Q: What does PBEsol ΔSCF on r²SCAN+rVV10 geometries give for an O atom (in a molecule with no bond to the surface; bonded to S) of intact adsorbed MeSO3H on α-cristobalite SiO2(101) with 4.9 single silanols per nm² (coverage 0.61 per nm²) (remark: its lab check passed, but had no case like this)?
A: The E_B(O 1s) (adsorbate-free surface E_vac = 0, calibrated to one experimental line) is 537.85 eV and the oxygen 1s core-electron binding energy shift (ΔCEBE) from the same level in the substrate is -0.09 eV.